Formula  Case  Theory  Remark  Reverse activation barrier from the separately adsorbed products [eV]
elementary step CO$_{2}$* → CO* + O* on O-covered Ru(10$\bar{1}$5) with 8.9 preadsorbed O atoms per nm²  1.35 nm² cell  RPBE//rev-vdW-DF2  the layer rearranges into a higher form than its reference, and a lower one may exist; the barrier may be too high, as the path starts above the reactants' lowest state; the search may have missed a lower arrangement of the layer  0.71